Computed values

Q: What does DFT (PBEsol) give for LiCdPdSn [F-43m]?
A: The crystal density is 8.336 g/cm^3, the ⟨d$_{NN}$⟩ is 2.814 angstrom, the lattice parameter a is 6.499 angstrom and the mean bond length between the Pd site and its 8 nearest neighbours is 2.814 angstrom.

Q: What does PBE+D3(BJ) give for TiZrSe$_{4}$ [P$\bar{6}$m2, No. 187]?
A: The crystal density is 5.527 g/cm^3, the ⟨d$_{NN}$⟩ is 2.637 angstrom, the lattice parameter a is 3.564 angstrom, the unit cell dimension c is 12.43 angstrom and the mean bond length between the Zr site and its 6 nearest neighbours is 2.679 angstrom.

Task: estimate the DFT (PBEsol) result for MoIr [R$\bar{3}$m, No. 166].
Answer: crystal density 16.39 g/cm^3, ⟨d$_{NN}$⟩ 2.731 angstrom, lattice parameter a 2.731 angstrom, unit cell dimension c 13.56 angstrom and mean bond length between the Ir site and its 12 nearest neighbours 2.743 angstrom

Q: What does DFT (PBEsol) give for Pd$_{3}$Ni$_{4}$ [R3m, No. 160] (opposite spins on successive (11$\bar{2}$0) layers)?
A: The crystal density is 10.64 g/cm^3 and the ⟨d$_{NN}$⟩ is 2.509 angstrom.

Task: estimate the DFT (PBEsol) result for Al$_{4}$P$_{2}$AsSb [Pmm2, No. 25].
Answer: crystal density 3.301 g/cm^3, ⟨d$_{NN}$⟩ 2.434 angstrom, lattice parameter a 4.024 angstrom, b lattice parameter 8.061 angstrom, unit cell dimension c 5.685 angstrom and mean bond length between the Al site and its 4 nearest neighbours 2.468 angstrom

Q: What does DFT (PBEsol) give for KLaSn$_{2}$Se$_{6}$ [P4/mmm, No. 123]?
A: The crystal density is 5.149 g/cm^3, the ⟨d$_{NN}$⟩ is 2.842 angstrom, the lattice parameter a is 5.124 angstrom, the unit cell dimension c is 10.92 angstrom and the mean bond length between the Sn site and its 6 nearest neighbours is 2.716 angstrom.

Q: What does DFT (PBE) give for Ag$_{2}$InGaTe$_{4}$ [Fmm2, No. 42]?
A: The crystal density is 5.677 g/cm^3 and the ⟨d$_{NN}$⟩ is 2.742 angstrom.

Task: estimate the DFT (PBEsol) result for HfMoCo$_{4}$ [F$\bar{4}$3m, No. 216].
Answer: crystal density 11.56 g/cm^3, ⟨d$_{NN}$⟩ 2.480 angstrom, lattice parameter a 6.643 angstrom and mean bond length between the Hf site and its 16 nearest neighbours 2.784 angstrom

In experiments on TiAg (P4/nmm), a = 4.11 Å (tP4).
Task: estimate the DFT (r2SCAN) result for B11 TiAg.
Answer: crystal density 7.659 g/cm^3, ⟨d$_{NN}$⟩ 2.780 angstrom, lattice parameter a 3.240 angstrom, unit cell dimension c 6.434 angstrom and mean bond length between the Ti site and its 14 nearest neighbours 2.983 angstrom

Q: What does DFT (PBE) give for Y$_{2}$InGaO$_{6}$ [P$\bar{6}$m2, No. 187]?
A: The crystal density is 5.576 g/cm^3, the ⟨d$_{NN}$⟩ is 2.084 angstrom, the lattice parameter a is 3.628 angstrom, the unit cell dimension c is 11.97 angstrom and the mean bond length between the Y site and its 6 nearest neighbours is 2.311 angstrom.

Task: estimate the DFT (LDA) result for GaSb$_{3}$As$_{4}$ [R3m, No. 160].
Answer: crystal density 5.319 g/cm^3, ⟨d$_{NN}$⟩ 2.592 angstrom, lattice parameter a 3.891 angstrom, unit cell dimension c 52.48 angstrom and mean bond length between the Sb site and its 4 nearest neighbours 2.829 angstrom

Q: What does DFT (PBEsol) give for Mo$_{2}$WS$_{9}$ [P$\bar{3}$m1, No. 164]?
A: The crystal density is 3.695 g/cm^3, the ⟨d$_{NN}$⟩ is 2.309 angstrom, the lattice parameter a is 6.543 angstrom, the unit cell dimension c is 8.052 angstrom and the mean bond length between the S site and its 2 nearest neighbours is 2.317 angstrom.

Q: What does DFT (LDA) give for Pb$_{2}$TiMnO$_{6}$ [P4/mmm, No. 123]?
A: The crystal density is 9.038 g/cm^3, the ⟨d$_{NN}$⟩ is 2.048 angstrom, the lattice parameter a is 3.847 angstrom, the unit cell dimension c is 7.613 angstrom and the mean bond length between the Mn site and its 6 nearest neighbours is 1.897 angstrom.

Task: estimate the DFT (PBEsol) result for ZrV$_{3}$Si$_{2}$Ge$_{2}$ [Pm, No. 6].
Answer: crystal density 6.310 g/cm^3, ⟨d$_{NN}$⟩ 2.475 angstrom, lattice parameter a 4.972 angstrom, b lattice parameter 3.650 angstrom, unit cell dimension c 6.888 angstrom and conventional unit cell angle β 110.3 degrees

Q: What does DFT (PBE) give for LiAlPb$_{2}$O$_{6}$ [P4/mmm, No. 123]?
A: The crystal density is 6.210 g/cm^3, the ⟨d$_{NN}$⟩ is 2.267 angstrom, the lattice parameter a is 4.082 angstrom, the unit cell dimension c is 8.736 angstrom and the mean bond length between the Pb site and its 6 nearest neighbours is 2.167 angstrom.

Task: estimate the DFT (PBE) result for Ag$_{2}$Nb$_{2}$O$_{3}$Se$_{3}$ [R3, No. 146].
Answer: crystal density 6.234 g/cm^3, ⟨d$_{NN}$⟩ 2.250 angstrom, lattice parameter a 6.260 angstrom, unit cell dimension c 16.16 angstrom and mean distance between the Ag site and its first-shell neighbors 2.858 angstrom